Simulation summary

| Formula | Symmetry | System | observed | Theory | Remark | Result |
|---|---|---|---|---|---|---|
| KLiBa2Ge4Te | P-42m | - | - | r2SCAN+rVV10 | - | shear modulus 13 GPa; elastic modulus 34 GPa |
| BaLa2Ni2B2ON2 | I4/mmm | - | - | a learned potential, on a structure that the potential relaxed and DFT didn't | - | V_MLIP (MLIP-relaxed geometry, not DFT-relaxed) 14.47 Å3/atom; energy of formation ΔE_f from a machine-learned interatomic potential at the geometry optimized with that potential rather than DFT -1.313 eV per atom; MLP-predicted formation energy with respect to competing phases for a structure relaxed by the MLP only, without DFT 56 meV per atom |
| ordered In0.5Ga0.5Te | R3m, rhombohedral | - | - | r2SCAN+rVV10 | - | B_0 24 GPa |
| Ru3Ir2ZnSi4 | P4/mmm, tetragonal | - | - | r²SCAN | - | average volume per atom 12.8 Å3/atom |
| Na3Li8CuAl12O24 | R-3m, rhombohedral | - | - | HSE06 | - | net spin moment 0.00 μB/atom |
| Na3CoAu2Sn3 | P-62m, hexagonal | - | - | r2SCAN+rVV10 | - | D_calc 7.99 g/cm³; crystal binding energy relative to isolated atoms 3.13 eV per atom; density of states at the Fermi energy 0.445 per eV per atom |
| Ta2RuAu | P4/mmm, tetragonal | (001)-oriented surface | - | r²SCAN | - | E_ad (intact H2O, r2SCAN) -1.15 eV |
| NaLiBe3O4 | C2/m, monoclinic | - | - | HSE06 | - | calculated direct band gap 6.82 eV |
| Zn2OS | Pna21, orthorhombic | - | ZnO0.5S0.5 (alloy): band gap = 2.6 eV (films by pulsed laser deposition and ALD) | HSEsol | - | calculated band gap 2.87 eV |
| Ti2MoTe2S4 | P63/mmc, hexagonal | - | - | r2SCAN+rVV10 | - | B_0 41 GPa |
| YGaTe | P-3m1, trigonal | - | - | r²SCAN | - | D_calc 5.36 g/cm³; formation energy with respect to competing phases 191 meV per atom; crystal binding energy relative to isolated atoms 4.09 eV per atom; density of states at the Fermi energy 0.20 per eV per atom |
| Li5SbTe | P4/mmm, tetragonal | (101)-oriented surface | - | r2SCAN+rVV10 | may be polar | surface energy σ 0.55 J/m2 |